copper (Fm$\bar{3}$m, No. 225), foreign In atom on the (111) crystal face, unreconstructed, with the A step (close-packed, with a square microfacet), on the vicinal (557) surface with terraces 12.4 Å wide, one In per 7.6 Å of step, with In as an adatom on the terrace, in an hcp hollow by PBEsol => height relative to the unrelaxed terrace 2.19 Å, minimum In-Cu distance 2.67 Å